{"formula": "gaseous Al(acac)2", "case": "name: bis(acetylacetonato)aluminium", "xc": "G0W0@ωB97X-D3(BJ)//ωB97X-D3(BJ)", "remark": "not checked against measurements", "binding energy of occupied level 43 (counted from the highest, with levels of like energy grouped) [eV]": 29.9, "binding energy of occupied level 44 (counted from the highest, with levels of like energy grouped) [eV]": 30.3, "binding energy of occupied level 45 (counted from the highest, with levels of like energy grouped) [eV]": 32.8}
{"formula": "Ti-site V in amorphous Ti35Al15N50", "case": "averaged over sites", "xc": "RPBE on r²SCAN geometries", "remark": "not checked against measurements; a learned potential made the glass; sites were chosen for an easy hop of the host's atom", "barrier to hop into a neighbouring Ti vacancy [eV]": 0.79}
{"formula": "hafnon (HfSiO4)", "case": "substitutional Y on the Hf site neighboring substitutional Y on the Hf site, lowest-energy configuration for each charge state", "xc": "HSEsol", "remark": "the supercell may bias an open shell's anisotropy; not checked against measurements", "lowest principal value of the elastic dipole (positive if it expands the crystal) (charge 0) [eV]": 23.3, "middle principal value of the elastic dipole (positive if it expands the crystal) (charge 0) [eV]": 25.7, "highest principal value of the elastic dipole (positive if it expands the crystal) (charge 0) [eV]": 31.6}
{"formula": "amorphous InZnO_x (In/Zn = 5/1)", "case": "In atom (bonded to 6 O at 2.09 to 2.35 Å), non-defective cell, melt-quench realization 3", "xc": "HSE06 on r²SCAN geometries", "remark": "such values missed their lab check, which had only other elements; a learned potential made the glass", "quadrupole coupling C_Q of ¹¹⁵In [MHz]": 206}